- bare Ta(110) surface, surface Ta atom (bonded to H and 10 Ta, and to C of the adsorbate; level with the adsorbate-free surface's top heavy atom; one of 3 alike) beside reacted GaMe3 (split into CH3Ga (on Ta) and 2 × CH3 (on Ta)), coverage 0.81 per nm²: RPBE ΔSCF on r²SCAN+rVV10 geometries (remark: its lab check passed, but had no case like this; other products may be lower) BE(Ta 4f7/2) relative to the Fermi edge with single-line experimental calibration 22.03 eV, Ta 4f7/2 BE shift from the substrate signal 0.46 eV
- clean, distorted cubic TaN(100) surface, surface Ta atom (bonded to 5 N, and to N of the adsorbate; 0.6 Å below the adsorbate-free surface's top heavy atom) beside intact adsorbed NH3, coverage 0.65 per nm²: r²SCAN ΔSCF on r²SCAN+rVV10 geometries (remark: its lab check passed, but had no case like this; the thin slab distorts; the surface is metastable, as it has a lower form; the slab is probably too thin, so it may be 0.4 eV off; its calibration, in a metal, may not carry over) BE(Ta 4f7/2) relative to the Fermi edge with single-line experimental calibration 23.89 eV